At the DFT (PBEsol) level, Pb₂TlRbCl₆ [#146] (remark: without LO-TO splitting) shows a highest-frequency Γ mode without LO–TO splitting of 236 cm-1. At the PET-MAD-S 1.6 (machine-learned potential) level, BiScS₂ [#1] (remark: doubtful; without LO-TO splitting) shows a highest-frequency Γ mode without LO–TO splitting of 332 cm-1.